First-principles data

rigid-ion Morse (force field) gives Sn<sub>3</sub>TiO<sub>8</sub> (Immm) a ΔH<sub>mix</sub> relative to TiO<sub>2</sub> (P42/mnm) and SnO<sub>2</sub> (P42/mnm) of 6.825 meV atom⁻¹.
r²SCAN predicts that SnTi<sub>3</sub>O<sub>8</sub> (Immm) (remark: doubtful: the cell and its end members may not have kept one structure) has a ΔH<sub>mix</sub> relative to TiO<sub>2</sub> (P42/mnm) and SnO<sub>2</sub> (P42/mnm) of 26.58 meV atom⁻¹.